Calculated properties

MACE-MPA-0 (machine-learned potential) predicts that Ga2B2PSb3 [R3m, no. 160] has a shear modulus (Hill average) of 30.36 GPa, a Young's modulus (Hill average) of 79.66 GPa, an elastic constant C11 of 108.4 GPa, an elastic constant C12 of 40.61 GPa, an elastic constant C13 of 53.81 GPa and an elastic constant C33 of 126.9 GPa.
r²SCAN predicts that cubic BaSi2 [P4_132, no. 213] has a shear modulus (Hill average) of 38.72 GPa, a Young's modulus (Hill average) of 94.76 GPa, an elastic constant C11 of 94.82 GPa, an elastic constant C12 of 38.37 GPa and an elastic constant C44 of 47.85 GPa.
MACE-MPA-0 (machine-learned potential) predicts that V2Mo2Ge3Si5 [Amm2, no. 38] has a shear modulus (Hill average) of 136.5 GPa, a Young's modulus (Hill average) of 331.2 GPa, a Poisson's ratio (Hill average) of 0.213, a longitudinal speed of sound in a polycrystal of 7.563 km/s, a transverse speed of sound in a polycrystal of 4.564 km/s and an elastic Debye temperature of 626.7 K.
PET-OMat-S (machine-learned potential) gives TiGeSi4N8 [I-4, no. 82] a shear modulus (Hill average) of 113.3 GPa, a Young's modulus (Hill average) of 289.9 GPa, an elastic constant C11 of 321.5 GPa, an elastic constant C12 of 184.0 GPa, an elastic constant C13 of 167.6 GPa and an elastic constant C33 of 294.5 GPa.
PET-OMat-S (machine-learned potential) predicts that K4CuP2 [R-3m, no. 166] has a shear modulus (Hill average) of 8.40 GPa, a Young's modulus (Hill average) of 21.66 GPa, an elastic constant C11 of 29.77 GPa, an elastic constant C12 of 11.54 GPa, an elastic constant C13 of 8.31 GPa and an elastic constant C33 of 38.66 GPa.
GGA-PBEsol predicts that Sc2AlN3 [P4/mmm, no. 123] has a shear modulus (Hill average) of 170.7 GPa, a Young's modulus (Hill average) of 406.7 GPa, an elastic constant C11 of 455.6 GPa, an elastic constant C12 of 73.64 GPa, an elastic constant C13 of 125.7 GPa and an elastic constant C33 of 414.0 GPa.
MEAM (force field) gives MnCoNi6 [P4/mmm, no. 123] a shear modulus (Hill average) of 82.08 GPa, a Young's modulus (Hill average) of 214.7 GPa, an elastic constant C11 of 315.4 GPa, an elastic constant C12 of 91.66 GPa, an elastic constant C13 of 151.3 GPa and an elastic constant C33 of 255.8 GPa.
GGA-PBEsol predicts that ordered Cd0.8Hg0.2Se [Imm2, no. 44] has a shear modulus (Hill average) of 15.22 GPa and a Young's modulus (Hill average) of 41.58 GPa.